DFT results

Crystal & Symmetry & System & Method & Remark & Result \\
\hline
Fe4ReV & F-43m & +2% biaxial strain in the (001) plane & DFT (PBEsol) & - & electronic density of states near the Fermi level (within about 0.2 eV) 1.432 states/eV per atom; spin polarization ratio near the Fermi energy 14.32 %; maximum spin magnetic moment on a single atom 1.107 μ_B; MCA energy (positive for easy-axis anisotropy) -0.055 meV atom⁻¹; magnetocrystalline anisotropy energy density (positive for an easy axis) -0.768 MJ/m³; orbital magnetic moment μL of the most magnetic species 0.041 μ_B \\
HfLaNO2 & Pmma & at 2.5 GPa & r2SCAN meta-GGA & - & lattice constant a 5.898 Å; lattice parameter b 3.956 Å; lattice constant c 5.921 Å; crystal density 8.735 g/cm3; average nearest-neighbor distance 2.142 Å; minimum distance from N to its nearest neighbors 2.043 Å \\
HgInLaTe3 & Cmcm & - & HSE06 hybrid DFT & - & calculated minimum direct band gap 1.317 eV \\
UNTe & P4/nmm & - & DFT-LDA & doubtful: it relaxed to a cell whose proportions differ from the given one's by over 8% & ΔEf -1.3 eV atom⁻¹ \\
AlRu4Nb3 & R-3m & - & DFT (PBEsol) & - & volume 15 A^3/atom \\
Sr3SiH2 & Cmcm & - & rev-vdW-DF2 & doubtful: it includes the strain energy of another functional's geometry & ΔEf -0.5 eV atom⁻¹ \\
Mn2Ni3AlS8 & R-3m & - & r2SCAN+rVV10 & - & ΔEf -0.8 eV atom⁻¹ \\
Ni4PtRuSi6 & Pmm2 & - & DFT (PBEsol) & - & bulk modulus B0 202 GPa \\
ZnSnN2 & P21/c & - & SevenNet-0+D3(BJ) (machine-learned potential) & - & minimum optical phonon frequency ω_min at the Γ point (imaginary modes negative) 72.21 1/cm \\
CuPdPtMn & F-43m & - & PET-OMat-S (machine-learned potential) & not the ground state & volume 14 A^3/atom \\
SnZnO2 & Pmmn & - & revTPSS & - & effective mass of electrons 0.16 mₑ \\
TaRu3O8 & R-3 & - & SevenNet-0 (machine-learned potential) & - & C44 89.88 GPa; Hill-averaged Poisson ratio 0.351; polycrystalline P-wave velocity 6.578 km s⁻¹; transverse wave speed cT in a polycrystalline solid 3.149 km s⁻¹; Debye temperature from elastic constants 486.1 K \\